compound, symmetry, method, result, expt.
Na2Ru3Rh3B4, P6/mmm, r²SCAN, density 7.52 g/cm³; energy above competing phases 121 meV/atom; cohesive energy 5.36 eV/atom; states at Fermi level 0.36 per eV per atom, -
La2GaGe2, Cmcm, DFT-LDA, density 6.99 g/cm³; states at Fermi level 0.70 per eV per atom, -
Rb3CoS3, P63/m, r²SCAN, density 2.71 g/cm³; energy above competing phases 30 meV/atom; cohesive energy 3.29 eV/atom, -
MnF2, Fd-3m, r2SCAN+U, density 1.58 g/cm³; energy above competing phases 234 meV/atom, MnF2 (P42/mnm): density = 3.98 g/cm³ (given as specific gravity)
Y3Si2C2, Cmmm, GGA-PBE, density 4.39 g/cm³; energy above competing phases 69 meV/atom; cohesive energy 5.88 eV/atom; states at Fermi level 0.49 per eV per atom, -
Tl2TeCl6, P21/c, GGA-PBE, density 4.07 g/cm³; energy above competing phases -40 meV/atom; cohesive energy 2.54 eV/atom, -
PdAuF5, P-1, r²SCAN, density 6.26 g/cm³; cohesive energy 2.98 eV/atom, -
Na4Cu6O5, P-62c, r²SCAN, density 4.49 g/cm³; energy above competing phases 62 meV/atom; cohesive energy 3.72 eV/atom, -
Bi2S11, P-1, r²SCAN, density 3.58 g/cm³; energy above competing phases 37 meV/atom; cohesive energy 2.98 eV/atom, -
SiHS, R-3, r²SCAN, density 1.33 g/cm³; energy above competing phases 45 meV/atom; cohesive energy 3.67 eV/atom, -
SrGaSiH, P3m1, r²SCAN, density 4.13 g/cm³; energy above competing phases -19 meV/atom; cohesive energy 3.42 eV/atom, -
CsPaCl6, P-31c, r2SCAN+rVV10, density 3.48 g/cm³; energy above competing phases 41 meV/atom; cohesive energy 4.22 eV/atom, -